HfTiSi (P4/nmm), +1.6% uniaxial strain along [110]; r2SCAN; lowest optical phonon at the zone centre (negative if imaginary): 104.7 cm⁻¹
trigonal Ta2Nb2CN (No. 156); PBEsol; lowest optical phonon at the zone centre (negative if imaginary): 73.70 cm⁻¹; resistivity from phonons at 300 K (in the basal plane): 20.73 μΩ cm; resistivity from phonons at 300 K (along c): 16.57 μΩ cm; electron-phonon coupling constant λ: 0.437; electrons' mean free path at 300 K: 6.715 nm
tetragonal PtCu2Zn3 (No. 123), using the PtAu2Zn3 cell parameters; PET-MAD-S 1.6 (machine-learned potential); lowest optical phonon at the zone centre (negative if imaginary): 43.41 cm⁻¹
tetragonal SrCdBiF (No. 129), -2% [110] uniaxial strain; PBEsol; lowest optical phonon at the zone centre (negative if imaginary): 38.33 cm⁻¹